r2SCAN+rVV10 gives a free-standing (010) film of 6 cation layers cut from polar orthorhombic (Pca21) HfO2 (polar axis c, with 4 H2O taken up on each face per 26 Å² cell) (remark: not checked against measurements; some molecules are loosely bound and turn easily; sensitive to the arrangement of H; the k-mesh can miss a band edge) an ionisation potential averaged over the two faces of 7.73 eV, an electron affinity χ (two-surface average) of 2.82 eV and a calculated VBM–CBM gap (counting any surface states) of 4.90 eV.
r2SCAN+rVV10 gives an unsupported 8-cation-layer (110) slab cleaved from ferroelectric o-ZrO2 (Pca21) (bulk P along [001], H2O surface density of 4 per 37 Å² on each of the two faces) (remark: the same calculation in HSE06 missed its lab check; some molecules are loosely bound and turn easily; sensitive to the arrangement of H; the k-mesh can miss a band edge) an ionization energy (IE) from the bulk VBM to the mean vacuum level of the two faces of 6.80 eV.